Formula & Case & Functional & Remark & 2D density of Zr(film)···Ir(electrode) close contacts [per nm²] & Shortest contact distance between film Zr and electrode Ir atoms [Å] & Mean interfacial bond length between film Zr and electrode Ir [Å] \\
\hline
MFM capacitor at V = 0 (film: Pca21 Hf₀.₅Zr₀.₅O₂ (001), both electrodes: IrO₂ (100) with O termination) & 8 cation planes thick, ordered alloy, rutile IrO2 strained to fit the film, abrupt single-domain model, polarization counted from cubic fluorite, with 1/2 O added for each outermost cation at its top interface, polarized toward the top interface, at the interface that the polarization points toward & r2SCAN+rVV10 & not checked against measurements; an electrode reconstructed; the film reconstructed here & 5.0 & 3.10 & 3.27 \\